Simulation summary

Nb₂I₇ (C2) by r2SCAN+rVV10 => largest local moment 0.80 μB, saturation magnetization 0.00 T, energetic preference for ferromagnetism over the lowest-lying alternative ordering -2 meV per magnetic atom